{"formula": "α-alumina", "sg": "R-3c", "case": "carbon-lanthanum pair (C_O–La_Al), defect charge -1, electron spin 1/2, point symmetry ~C1", "xc": "PBEsol on HSE06 geometries", "net spin on all the Al atoms [electrons]": 0.04, "net spin on all the C atoms [electrons]": 0.70, "net spin on all the La atoms [electrons]": 0.10, "net spin on all the O atoms [electrons]": 0.16}